DFT results

ScZrMnCo (P4mm) by PBEsol -> net magnetization 0.15 μB per atom
ZrCl4 (P2/c, #13) by r2SCAN+D3(BJ) (remark: doubtful) -> electron effective mass 3.19 m₀
Ti2Nb2Co5Ni (P4/mmm, #123) by PBE -> unit cell dimension a 3.049 Å, lattice parameter c 14.24 Å, volumetric mass density 7.965 g/cm3, average distance from each atom to its closest neighbor 2.556 Å
CuGaOTe (P3m1) by PBEsol -> heat of formation -0.44 eV per atom
W3GeSi5 (Fmm2) by WC (remark: doubtful) -> electronic density of states near the Fermi level (within about 0.2 eV) 0.101 states/eV per atom
HfZr3S8 (I-42m) by PBEsol -> hole effective mass mh* harmonically averaged over directions 0.404 m₀
Co2Pt3Si10 (I4/mmm, #139), under biaxial strain of -1.2% in the (001) plane by PBEsol -> electronic density of states near the Fermi level (within about 0.4 eV) 0.182 states/eV per atom, total energy per atom referenced to zero strain 2.189 meV/atom, half-trace of the in-plane stress tensor (compression negative) -2.026 GPa
MnFe3 (C2/m, #12) by PBE (remark: doubtful) -> heat of formation 0.09 eV per atom